Calculated properties

r²SCAN+SOC run on BaAgZn2 (R-3m), (11-20) surface, 6.7 Å film finished: density of states within about 0.2 eV of the Fermi level = 0.668 states/eV per atom
r²SCAN+rVV10 run on CrPt6Sb (P4/mmm), neutral Pt-site vacancy (V_{Pt}) (next to 8 Pt and 4 Sb), 32-atom cell, from the pure elements finished: defect formation energy = 0.2 eV